Calculations on rhombohedral CdInSbSe (R3m, No. 160) with HSEsol yield a computed VBM–CBM gap of 0.31 eV.
Calculations on trigonal Cl₆NiRhTl (P3̄1m, No. 162) with r2SCAN+rVV10 yield a direction-averaged hole mass mh (harmonic mean) of 0.742 m0 and a max. atomic spin moment ms of 1.559 μB.
With AM05, we obtain for WNb (Cmmm) (remark: doubtful: it includes the strain energy of another functional's geometry) a formation energy per atom of -0.05 eV atom⁻¹.
With LDA, we obtain for tetragonal CrFe₂Ta₄Ti (P4/mmm, No. 123) (remark: doubtful) a magnetocrystalline anisotropy per atom (positive favours an easy axis over an easy plane) of -0.017 meV atom⁻¹ and a magnetocrystalline anisotropy energy density (positive for an easy axis) of -0.185 MJ/m³.